Formula, Case, Method, Remark, Result
M-phase (P21/c) HfO₂ (011) film with 3 layers of metal ions and vacuum on both sides, bare, r2SCAN+rVV10, not checked against measurements; the k-mesh can miss a band edge, ionisation energy (face with the higher vacuum level) 7.16 eV; ionisation energy (face with the lower vacuum level) 6.51 eV; electron affinity (face with the higher vacuum level) 3.21 eV; electron affinity (face with the lower vacuum level) 2.56 eV; calculated band gap (counting any surface states) 3.95 eV
free-standing (001) slab of antipolar orthorhombic (Pbca) Hf₀.₅Zr₀.₅O₂ with 6 cation layers, "indexed on a 10.0 × 5.2 × 5.1 Å cell, Hf and Zr in alternate planes, at -3% biaxial strain, bare", one-shot HSE06 on r2SCAN+rVV10 orbitals and geometries, this method missed its lab check; the k-mesh can miss a band edge, "ionisation energy (from the bulk band edge, mean of both faces) 7.96 eV"
free-standing (001) slab of nonpolar orthorhombic (Pbcn) ZrO₂ with 6 cation layers, "indexed on a 5.0 × 5.6 × 5.2 Å cell, with 2 H2O taken up on each face per 28 Å² cell", HSE06 on r2SCAN+rVV10 geometries, this method missed its lab check; the Pbcn crystal isn't quite a minimum; it may have no barrier to the lower form; sensitive to the arrangement of H; only metastable; the k-mesh can miss a band edge, "ionisation energy (from the bulk band edge, mean of both faces) 7.65 eV"